r2SCAN with semicore states gives an O atom (bonded to 3 In and 1 Zn at 2.04 to 2.25 Å) in amorphous multicomponent oxide with In, Ga and Zn cations in a mole ratio of 3:1:2 (defect-free, quenched sample 2) (remark: such values missed their lab check; a learned potential made the glass) a ¹⁷O quadrupole coupling constant (C_Q) of -2.74 MHz.
HSE06 on r2SCAN geometries predicts that an O atom (bonded to 3 In and 1 Zn; 2.77 Å from the defect) at an O vacancy holding two H (charge +2; as one H on metal and a hydroxyl; the missing O was bonded to 3 In and 1 Zn; nearest metals In at 1.8 Å, Zn at 2.0 Å, In at 2.4 Å, In at 2.6 Å and Ga at 3.5 Å) in amorphous InGaZnO4 (remark: such values missed their lab check; a learned potential made the glass; includes a lasting rearrangement of the glass) has a ¹⁷O quadrupole coupling constant (C_Q) of 2.99 MHz.
HSE06 on r2SCAN geometries gives an O atom (bonded to 1 In and 2 Zn; 3.21 Å from the defect) at an O vacancy holding one H (charge +1; as H on metal; the missing O was bonded to 1 In, 1 Ga and 2 Zn; nearest metals Zn at 2.0 Å, Zn at 2.0 Å, In at 2.2 Å, Ga at 2.5 Å and Zn at 3.4 Å) in amorphous multicomponent oxide with In, Ga and Zn cations in a mole ratio of 1:1:2 (remark: such values missed their lab check; a learned potential made the glass) a ¹⁷O quadrupole coupling constant (C_Q) of 4.00 MHz.
LAK on r2SCAN geometries gives an O atom (bonded to 1 In, 1 Ga and 1 Zn at 1.89 to 2.05 Å) in amorphous multicomponent oxide with In, Ga and Zn cations in a mole ratio of 2:2:1 (defect-free, quenched sample 5) (remark: such values missed their lab check; a learned potential made the glass) a ¹⁷O quadrupole coupling constant (C_Q) of 4.29 MHz.
HSE06 on r2SCAN geometries predicts that an O atom (bonded to 4 In; 3.24 Å from the defect) at interstitial H (charge +1; as a hydroxyl; nearest metals Zn at 2.5 Å, Zn at 2.5 Å, In at 2.8 Å, In at 2.9 Å and In at 3.1 Å) in amorphous In-Zn oxide (In:Zn = 1:1) (remark: such values missed their lab check; a learned potential made the glass) has a ¹⁷O quadrupole coupling constant (C_Q) of -1.72 MHz.
LAK on r2SCAN geometries predicts that an O atom (bonded to 2 In, 1 Ga and 1 Zn at 1.93 to 2.18 Å) in amorphous multicomponent oxide with In, Ga and Zn cations in a mole ratio of 5:1:3 (defect-free, quenched sample 2) (remark: such values missed their lab check; a learned potential made the glass) has a ¹⁷O quadrupole coupling constant (C_Q) of -2.65 MHz.
LAK on r2SCAN geometries predicts that an O atom (bonded to 2 Ga and 1 Zn; 3.95 Å from the defect) at an O vacancy holding one H (charge -1; as H on metal; the missing O was bonded to 2 Ga and 1 Zn; nearest metals Ga at 1.4 Å, Zn at 1.5 Å, Ga at 2.1 Å, Zn at 3.1 Å and Ga at 3.3 Å) in amorphous ternary oxide containing gallium and zinc in a mole ratio of 2 to 1 (remark: such values missed their lab check; a learned potential made the glass; metals trap two of the electrons, and in HSE06 such forms are almost never as stable as charge +1) has a ¹⁷O quadrupole coupling constant (C_Q) of 5.61 MHz.
HSE06 on r2SCAN geometries predicts that an O atom (bonded to 1 In, 1 Ga and 1 Zn; 3.21 Å from the defect) at an O vacancy holding one H (charge -1; as H on metal; the missing O was bonded to 2 In and 2 Zn; nearest metals Zn at 2.0 Å, In at 2.3 Å, In at 2.4 Å, Ga at 2.5 Å and Zn at 2.6 Å) in amorphous multicomponent oxide with In, Ga and Zn cations in a mole ratio of 3:1:1 (remark: such values missed their lab check; a learned potential made the glass; it may ionize in a larger cell; metals trap two of the electrons, and in HSE06 such forms are almost never as stable as charge +1) has a ¹⁷O quadrupole coupling constant (C_Q) of 4.83 MHz.
LAK on r2SCAN geometries predicts that an O atom (bonded to 2 In, 1 Ga and 1 Zn at 1.93 to 2.28 Å) in amorphous multicomponent oxide with In, Ga and Zn cations in a mole ratio of 2:1:2 (defect-free, quenched sample 2) (remark: such values missed their lab check; a learned potential made the glass; the sign means little, as η is near 1) has a ¹⁷O quadrupole coupling constant (C_Q) of -2.12 MHz.
DFT (r2SCAN) gives an O atom (bonded to 2 In and 1 Zn; 2.75 Å from the defect) at an O vacancy (charge +2; the missing O was bonded to 1 Ga and 2 Zn; nearest metals Zn at 2.0 Å, Ga at 2.1 Å, Zn at 2.3 Å, In at 3.5 Å and Ga at 3.6 Å) in amorphous multicomponent oxide with In, Ga and Zn cations in a mole ratio of 4:2:3 (remark: such values missed their lab check; a learned potential made the glass) a ¹⁷O quadrupole coupling constant (C_Q) of 4.16 MHz and an EFG tensor asymmetry of 0.78.
LAK on r2SCAN geometries gives an O atom (neighbours Zn at 1.92 Å (which has 4 O), Zn at 1.94 Å (3 O), Zn at 2.05 Å (4 O), In at 2.14 Å (6 O); 2.52 Å from the defect) at an O vacancy (charge 0; the missing O was bonded to 2 In and 2 Zn; nearest metals Zn at 1.7 Å, In at 1.8 Å, In at 2.1 Å, Zn at 2.9 Å and Zn at 3.5 Å) in amorphous ternary oxide containing indium and zinc in a mole ratio of 1 to 2 (remark: such values missed their lab check; a learned potential made the glass; it may ionize in a larger cell) a ¹⁷O quadrupole coupling constant (C_Q) of -2.04 MHz and an EFG tensor asymmetry of 0.79.
DFT (r2SCAN) gives an O atom (bonded to 1 Ga and 2 Zn; 3.56 Å from the defect) at interstitial H (charge +1; as a hydroxyl; nearest metals Ga at 2.4 Å, Ga at 2.5 Å, Ga at 2.5 Å, Ga at 2.7 Å and In at 3.2 Å) in amorphous multicomponent oxide with In, Ga and Zn cations in a mole ratio of 1:3:2 (remark: such values missed their lab check; a learned potential made the glass) a ¹⁷O quadrupole coupling constant (C_Q) of 5.17 MHz and an EFG tensor asymmetry of 0.05.